Calculated properties

Crystal, Space group, Method, Result
Na3NdPr2Se6, C2/m, r2SCAN+rVV10, electron DOS mass mde 1.2 m0; Nc at room temperature 3.3e+19 cm^-3; gap to the next-higher conduction band 0.42 eV; hole effective mass mp* 1.1 m0; hole DOS mass mdh 3.1 m0; Nv at room temperature 1.4e+20 cm^-3
NiO24P6W3, P1, r2SCAN+U, electron DOS mass mde 4.5 m0; Nc at room temperature 2.4e+20 cm^-3; separation between the lowest conduction band and the next one of the same spin 0.01 eV; ΔE from CBM to opposite-spin CBM 0.11 eV; hole effective mass mp* 33 m0; hole DOS mass mdh 7.4 m0
CuOPmS, P4/nmm, DFT (r2SCAN), electron DOS mass mde 0.39 m0; Nc at room temperature 6.1e+18 cm^-3; gap to the next-higher conduction band 0.29 eV; hole effective mass mp* 1.3 m0; hole DOS mass mdh 2.8 m0; Nv at room temperature 1.1e+20 cm^-3
ReO3-type AlF3, -, DFT (r2SCAN), electron DOS mass mde 0.57 m0; Nc at room temperature 1.1e+19 cm^-3; gap to the next-higher conduction band 4.35 eV; hole effective mass mp* 2.9 m0; hole DOS mass mdh 14 m0; Nv at room temperature 1.3e+21 cm^-3
Ba4ClHN2, R-3m, r2SCAN+rVV10, electron DOS mass mde 1.6 m0; Nc at room temperature 5.3e+19 cm^-3; gap to the next-higher conduction band 0.24 eV; hole effective mass mp* 2.3 m0; hole DOS mass mdh 5.8 m0; Nv at room temperature 3.5e+20 cm^-3
CaF12P2, P-4m2, r2SCAN+rVV10, electron DOS mass mde 0.65 m0; Nc at room temperature 1.3e+19 cm^-3; gap to the next-higher conduction band 0.43 eV; hole effective mass mp* 6.0 m0; hole DOS mass mdh 8.9 m0; Nv at room temperature 6.7e+20 cm^-3
BaGeSe2, Pmc21, r2SCAN+rVV10, electron DOS mass mde 0.49 m0; Nc at room temperature 8.7e+18 cm^-3; gap to the next-higher conduction band 0.34 eV; hole effective mass mp* 0.79 m0; hole DOS mass mdh 1.7 m0; Nv at room temperature 5.5e+19 cm^-3
Np3O12Rb2Zn, C2/m, DFT (r2SCAN), electron DOS mass mde 28 m0; Nc at room temperature 3.8e+21 cm^-3; separation between the lowest conduction band and the next one of the same spin 0.00 eV; hole DOS mass mdh 23 m0; Nv at room temperature 2.7e+21 cm^-3; energy separation to the next valence band of the same spin 0.54 eV
AgNa2NbS4, I-42m, DFT (r2SCAN), electron DOS mass mde 1.8 m0; Nc at room temperature 6.2e+19 cm^-3; gap to the next-higher conduction band 0.14 eV; hole effective mass mp* 0.94 m0; hole DOS mass mdh 5.6 m0; Nv at room temperature 3.3e+20 cm^-3
Cs2CdBr3Cl, Immm, r2SCAN+rVV10, electron DOS mass mde 0.48 m0; Nc at room temperature 8.3e+18 cm^-3; gap to the next-higher conduction band 2.29 eV; hole effective mass mp* 2.4 m0; hole DOS mass mdh 6.5 m0; Nv at room temperature 4.1e+20 cm^-3
CuSrTe3Y, Pnma, r2SCAN+rVV10, electron DOS mass mde 0.64 m0; Nc at room temperature 1.3e+19 cm^-3; gap to the next-higher conduction band 0.21 eV; hole effective mass mp* 0.56 m0; hole DOS mass mdh 0.74 m0; Nv at room temperature 1.6e+19 cm^-3
Rb5AuBr4, I4/mmm, r2SCAN+rVV10, electron DOS mass mde 1.6 m0; Nc at room temperature 4.9e+19 cm^-3; gap to the next-higher conduction band 1.04 eV; hole effective mass mp* 1.5 m0; hole DOS mass mdh 3.7 m0; Nv at room temperature 1.8e+20 cm^-3